Simulation summary

r2SCAN run on cesium auride oxide (space group No. 194), S substitutional on O, 1 in every 6 substituted finished: lattice constant a = 7.904 Å, lattice constant c = 7.433 Å, mean distance from the doped site to its 6 nearest neighbours = 3.252 Å, change in volume per atom = 5.881 %
PBEsol run on AlY3Se2, film, in (001) orientation,, ~13 Å thick, indexed on the ordered crystal's axes finished: lattice constant a = 3.929 Å, lattice constant b = 5.788 Å, mean distance to the nearest neighbour = 2.845 Å, height between the outermost atoms = 10.69 Å
r2SCAN run on AlAg2Ca5 (space group No. 69) finished: lattice constant a = 11.37 Å, lattice constant b = 11.37 Å, lattice constant c = 14.78 Å
r2SCAN run on Al9Mo3Ti4 (space group No. 123) finished: lattice constant a = 5.526 Å, lattice constant c = 8.113 Å